Calculated properties

crystal; space group; case; method; remark; hole mass (harmonic mean over directions) [m_e]
ordered Al0.5Ga0.5As; No. 115; constrained to the AlGaP2 lattice; DFT-PBEsol; -; 0.195
SnSiO4; P63mc; -; AM05; doubtful; 2.344